Simulation summary

Compound  Symmetry  System  Method  Remark  Result
Ba2CdOsO6  Fm-3m  -  HSEsol  -  theoretical band gap 0.00 eV
EuOs4Sb12  Im-3  +3% uniaxial strain along [111]  r²SCAN  -  largest spin moment on one atom 6.874 μB
Mg₁₀GeBi  C2, #5  biaxially strained by +2.4% in the (001) plane  LDA  -  density of states within about 0.4 eV of the Fermi level 0.418 states/eV per atom; mean in-plane stress, positive in tension 1.487 GPa
Zr₅HfN₆  C2/m, #12  -  GGA-PBE  doubtful: it includes the strain energy of another functional's geometry  energy of formation -1.85 eV per atom